Simulation summary

Crystal  Symmetry  System  Functional  Remark  Result
As2Se3 in the amorphous state  -  one triplet O2 molecule, saddle point at a single cell's diffusion bottleneck, whose center is 1.95 Å from the closest atom of the guest-free glass, closest contact d(O–As) = 2.74 Å  r²SCAN+rVV10  a learned potential made the glass; the search can miss sites where the gas takes an electron or reacts; the top is approximate, as no saddle converged  highest harmonic eigenfrequency of the guest with the glass immobilised 1460 cm-1; rigid-host harmonic frequency ω of guest mode 2 (in descending order of frequency) 190 cm-1; 3rd highest harmonic vibrational wavenumber of the guest in the rigid glass 170 cm-1; 4th highest harmonic frequency of the guest (host atoms fixed) 120 cm-1; 5th highest harmonic frequency of the guest (host atoms fixed) 90 cm-1
(0001)-oriented wurtzite Al0.75Y0.25N between short-circuited tantalum-terminated TaC(111) electrodes  -  thickness = 8 cation planes, lower-concentration cation in ordered zigzag chains, misfit strain applied to the rock-salt TaC electrodes, abrupt interfaces and a single domain assumed  r²SCAN+rVV10  not checked against measurements; the electrode is strained by up to 6.2%  out-of-plane electric field E_z inside the film (negative if antiparallel to P) 1.6 MV/cm
HfSiO4  I41/amd  Fe on Hf's site, charge -1, spin 5/2, about D2d symmetry, nucleus: Si with 4 O at 1.62 to 1.63 Å, 3.56 Å from the atom with the most spin, mean of 4 alike  PBEsol on HSE06 geometries  -  net spin within the atom's Voronoi cell 0.007 electrons
amorphous indium gallium oxide with an atomic In:Ga ratio of 1:2  -  O atom (bonded to 3 Ga at 1.84 to 1.92 Å), quenched structure 5, no defects  r²SCAN with semicore states  such values missed their lab check; a learned potential made the glass  oxygen-17 quadrupolar coupling C_Q -3.56 MHz
dititanium nitride  P4_2/mnm  cadmium diffusing by the vacancy mechanism, on the Ti sublattice, in a pair with one Ti vacancy  RPBE on r²SCAN geometries  the same calculation in r2SCAN missed its lab check  Q at fixed vacancy concentration 1.26 eV
isolated Cu_ad on Au(111) (biaxial tension, ε = 1.5%)  -  -  transition-state theory on RPBE with r²SCAN+rVV10's prefactor  not checked against measurements  rate constant k_hop(25 °C) per path, easiest direction 7e+10 s⁻¹
amorphous Ta2O5 with a surface OH density of 4.7 nm⁻²  -  adsorbed product of the step O-Hf(C5H5)(NMe2)2* + H2O → O-Hf(C5H5)(NMe2)(OH)* + HNMe2 (earlier: HfCp(NMe2)3 binds at O-H and loses NMe2 as HNMe2), surface coverage 0.79 nm⁻²  r²SCAN on r²SCAN+rVV10 geometries  one small patch, and a learned potential made the glass; the surface is metastable, as it has a lower form; the product may have lower forms  vacuum level with the adsorbate relative to that of the adsorbate-free surface -0.19 eV
decomposition of surface-bound CH2CHO to surface-bound CH2CO and hydrogen adatom on Pt(111)  -  -  r²SCAN+rVV10//rev-vdW-DF2  not checked against measurements  energy of reaction with all species adsorbed separately -0.74 eV
clean In0.25Ga0.75N(10-10)  -  reaction Ga(CH3)3(g) → Ga(CH3)2* + CH3* (dissociative adsorption; Ga(CH3)2 goes to the N atom and CH3 to the Ga atom) at two bonded surface atoms (bare Ga and bare N), 1.39 nm² cell  transition-state theory on rev-vdW-DF2//r²SCAN+rVV10  r2SCAN+rVV10 missed its lab check on barriers; a barrierless path may exist; one random arrangement of the alloy; the saddle may be that of another motion  log10(rate/s⁻¹) per free site from the gas at 1 Torr, 1100 °C 4.4; log₁₀ of the first-order rate constant for reaction from the adsorbed state, in s⁻¹, at 700 °C 12.3; log₁₀ of the first-order rate constant for reaction from the adsorbed state, in s⁻¹, at 900 °C 12.4; log₁₀ of the first-order rate constant for reaction from the adsorbed state, in s⁻¹, at 1100 °C 12.4
hydroxylated α-cristobalite SiO2(101) with 4.9 single silanols per nm²  -  etch step (*CH2)SiF2(CH3) + HF(g) + H2O(g) → *CH3 + H2O(g) + SiF3(CH3)(g) (HF breaking the last Si-C back bond, with H2O as the proton's relay), cell area 1.63 nm²  ωB97M-V//r²SCAN+rVV10  r2SCAN+rVV10 missed its lab check on barriers  intrinsic barrier from the adsorbed state 2.04 eV; ΔE_TS (relative to the separated reactants) 0.87 eV; E_a,rev (from the adsorbed products) 3.00 eV
the reaction SiH2F* → SiHF* + H* on Ni/Si-terminated NiSi(010) (axes b < a < c)  -  -  RPBE//rev-vdW-DF2  not checked against measurements; a bond is so stretched that an adsorbate may be little more than its pieces  energy of reaction with all species adsorbed separately -0.55 eV
GaN(0001)–Al2O3 interface structure  -  Al atom (bonded to 4 O at 1.76 to 1.86 Å; 2.1 Å from the defect's centre; 2.2 Å into the amorphous Al2O3 from the interface at the Ga face (0001) of GaN) at an O vacancy with added 2 H (charge +2; 0.9 Å into the amorphous Al2O3 from the interface at the Ga face (0001) of GaN) in a stack  HSE06 ΔSCF  atoms' shifts narrowly missed their lab check; one small model of the interface; the glass has partly ordered; the frozen core made Al's shifts 12% off in test molecules  Al 2p CLS vs. mean BE inside defect-free a-Al2O3 1.22 eV